DFT results

Calculations on (Mg, V)-codoped AlN in the rocksalt structure (33.3% and 16.7% of cation sites, respectively) (stress-free, one quasi-random Al24Mg16V8N48 cell) with HSE06 on r2SCAN+rVV10 geometries (remark: the same calculation in r2SCAN+rVV10 missed its lab check) yield a ΔE vs. wurtzite (B4) of 75.6 meV per formula unit.

Calculations on an O atom (bonded to 3 In and 1 Ga; 2.71 Å from the defect) at an O vacancy holding two H (charge +2; as one H on metal and a hydroxyl; the missing O was bonded to 2 In, 1 Ga and 1 Zn; nearest metals In at 1.6 Å, Ga at 2.4 Å, In at 2.5 Å, Zn at 2.8 Å and In at 3.7 Å) in amorphous InGaZnO_x (In/Ga/Zn molar ratio 4/1/1) with r²SCAN (remark: not checked against measurements; a learned potential made the glass; without the cell's charged background, about 0.2 eV higher per unit of positive charge; with the core hole its sign may differ) yield an initial-state contribution to the O 1s binding energy shift from the average over O atoms in the defect-free film of 0.25 eV and an initial-state O 1s core-level binding energy shift relative to the same atom in the defect-free structure of 0.34 eV.

With r2SCAN + Landauer transport, we obtain for Si at the Σ5 (210)[001] symmetric tilt grain boundary in fcc Cu (substituting for Cu, 7.0 solute atoms per nm²) (remark: this method missed its lab check on pure metals' clean boundaries; the solute changed the boundary's structure; may not be converged) a segregation-induced change in GB specific resistance of 0.248 fΩ m², an AR of 0.389 fΩ m², an electron reflection coefficient R (mean) of 31.0 % and a Landauer conductance per unit cross-sectional area of 0.7976 ×10¹⁵ S/m².

With PBEsol, we obtain for Al_3/graphene (unreacted with the surface) (remark: the same calculation in r2SCAN+rVV10 missed its lab check) an energy of the heaped or upright form less the flat-lying form of 0.02 eV.

Calculations on the reaction O-H* + MoCl5 → O-MoCl4* + HCl at a full inhibitor layer of hexanethiol (bound by HexSH + OH* → C6H13S* + H2O; 4.5 per nm²) on amorphous Al2O3 with 7.2 OH per nm² (1.11 nm² cell) with optB88-vdW//r2SCAN+rVV10 (remark: not checked against measurements; from a constrained structure, not a true saddle; one patch of a glass that a learned potential made; the slab has a lower form) yield a ΔE<sub>TS</sub> (vs. separated reactants) of 1.54 eV, an activation barrier from the adsorbed state of 2.26 eV and a ΔE<sub>TS</sub>, inhibited minus uninhibited surface, each at its best site of 2.77 eV.

With PBEsol, we obtain for the band of the C-C stretch of CH bonded to two C (mixed with the bend of CH bonded to two C; the 2nd highest in wavenumber of 4 such; one mode per cell) at the reacting site after the step O-H* + SiPh(OMe)3 → O-SiPh(OMe)2* + MeOH on amorphous SiO2 with 4.1 OH per nm² (1.5 nm² cell) (remark: such values missed their lab check in r2SCAN+rVV10; one small patch, and a learned potential made the glass; the product may have lower forms) a harmonic vibrational wavenumber ν̃ of 1355 cm^-1.

With rev-vdW-DF2//r2SCAN+rVV10, we obtain for the reaction Ni(py)* + 2 Cl* → Ni vacancy + NiCl2(py)(g) (py = pyridine) at a top Ni atom (originally bonded to 5 Cl) on (10-14)-oriented NiCl<sub>2</sub> surface (1.44 nm² cell) (remark: not checked against measurements) a ΔE<sub>des</sub> of the etch product of 2.86 eV.

Calculations on the reaction Ag(CF3COO)* → Ag vacancy + Ag(CF3COO)(g) at a top Ag atom (originally bonded to 4 Cl) on AgCl(100) (1.81 nm² cell) with r2SCAN+rVV10 (remark: not checked against measurements; the whole slab distorted, so it may not be the real surface) yield a ΔE<sub>des</sub> of the etch product of 3.04 eV.

Calculations on the Σ27 (115)[1-10] symmetric tilt grain boundary in diamond-cubic Ge with PBEsol (remark: not checked against measurements) yield a GBE (grain boundary energy) of 0.363 J/m^2.

With HSE06, we obtain for vacant O site in a stack of (010)-oriented monoclinic HfO<sub>2</sub> between TiN(001) contacts with 3.7×10¹⁴ more O atoms per cm² (4.3 Å from the electrode's outer plane at interface 1, in the monoclinic HfO2, at a site bonded to 4 Hf, 9.4×10¹³ per cm²) (remark: one site in one model) a Bader charge transfer from defect to electrode, in electrons gained by the electrode of 1.06 and a shortest cross-vacancy Hf-Hf distance of 3.75 Å.

With r2SCAN+rVV10, we obtain for La-doped polar orthorhombic HfO<sub>2</sub> (Pca2₁) with La on 6.25% of cation sites and charge-compensating vacancies on 1.56% of O sites ((111) film at -2% biaxial strain, one quasi-random Hf30La2O63 cell) a cell volume per cation of 33.07 Å3, a mean anion polar displacement (fluorite reference) of 0.285 Å and a σ<sub>in</sub>-plane, mean (+ tensile, − compressive) of -7.9 GPa.

Calculations on a neutral Co atom interacting with a neutral Nb atom in vacuum (lowest electronic state found, classical scattering by the repulsive part of the potential, by centre-of-mass energy) with scalar-relativistic LDA (remark: not checked against measurements) yield a diffusion cross-section Q⁽¹⁾ at E = 100 eV of 3.51 Å², a diffusion cross-section Q⁽¹⁾ at E = 300 eV of 2.32 Å², a diffusion cross-section Q⁽¹⁾ at E = 1000 eV of 1.35 Å² and a diffusion cross-section Q⁽¹⁾ at E = 3000 eV of 0.716 Å².